Simulation summary

TASK predicts that a Si vacancy with 2 N in place of 2 C beside it near the interface of nitrided SiO2 on the polar faces of 4H-SiC (interface 1 of nitrided SiO2 on Si-face 4H-SiC (0001), 3.2 Å into the 4H-SiC) (remark: one site in one model; shallow levels aren't counted; a broken-symmetry spin state) has a stable charge with the Fermi level at the VBM of 4H-SiC of 0.00 e and a stable charge with the Fermi level at the CBM of 4H-SiC of -2 e.